First-principles data

Within PBE+D2, an isolated sheet of ClZr (bilayer, 180° twist, Cl on top of Zr) (remark: doubtful) is found to have a density of states within about 0.2 eV of the Fermi level of 0.243 states/eV per atom.
KTlTeCl6 (space group F-43m) (1 + 1 superlattice) was studied in GW (G₀W₀@PBE), where its computed band gap equals 3.5 eV.
Within PBE+SOC, AlIn2NSb2 (space group I-4m2) (remark: doubtful: it includes the strain energy of another functional's geometry) is found to have a formation energy of 0.2 eV per atom.
CoGeLa2MnSi (space group Pmm2) ((1,1) superlattice) was studied in PBE (remark: doubtful: it includes the strain energy of another functional's geometry), where its formation energy equals -0.5 eV per atom.
Within HSE06, KLaO6Ru2 (space group P4/mmm) is found to have a computed band gap of 0.0 eV.
ordered NiSe0.5S0.5 (space group P-3m1) ((2,2) superlattice) was studied in PBE, where its density of states within about 0.4 eV of the Fermi level equals 0.758 states/eV per atom.
zinc-blende AlAs (space group F-43m) was studied in PBEsol, where its formation energy equals -0.4 eV per atom. As measured, AlAs (F-43m) has a formation enthalpy of -0.60279 eV/atom (298.15 K).
Within SevenNet-l3i5+D3(BJ) (machine-learned potential), ordered SnS0.5Se1.5 (space group P3m1) is found to have a formation energy of -0.4 eV per atom.
Within PBEsol, Ru4Zn2SnGe (space group P4/mmm) (1 + 1 superlattice) is found to have a volume of 14 Å³ per atom.
An isolated sheet of PtTe2 (bilayer, 180° twist, Te on top of Te) was studied in HSE06@PBE, where its computed smallest direct gap equals 0.870 eV.
ordered Sn0.5Ge0.5 (space group R-3m) was studied in r2SCAN, where its lattice constant a equals 4.336 Å, its lattice constant c equals 21.48 Å, its density equals 5.451 g/cm³, its mean distance to the nearest neighbour equals 2.627 Å and its mean distance from Ge to its 4 nearest neighbours equals 2.615 Å.
ordered InP0.5Sb0.5 (space group P-4m2) was studied in PBEsol, where its shear modulus (Hill average) equals 24.38 GPa, its Young's modulus (Hill average) equals 63.31 GPa, its elastic constant C11 equals 89.93 GPa, its elastic constant C12 equals 25.55 GPa, its elastic constant C13 equals 40.95 GPa and its elastic constant C33 equals 75.60 GPa.
ordered Rb0.25Na0.25Li0.5Se (space group P-3m1) ((2,2) superlattice) was studied in PET-OMAD-S+D3(BJ) (machine-learned potential), where its formation energy equals -0.7 eV per atom.
An isolated sheet of S2Sn (bilayer, 180° twist, S on top of S) was studied in PBE+D3(BJ), where its lattice constant a equals 3.659 Å, its mean distance to the nearest neighbour equals 2.582 Å, its height between the outermost atoms equals 9.584 Å and its spacing of the two layers' centres equals 6.613 Å.
CoRh (space group P4/nmm) ((4,4) superlattice) was studied in PBE, where its volume equals 13 Å³ per atom.
Within r2SCAN+rVV10, an isolated sheet of MoSe2 (bilayer, 180° twist, Se above a hollow site) is found to have an electron affinity of 4.0 eV.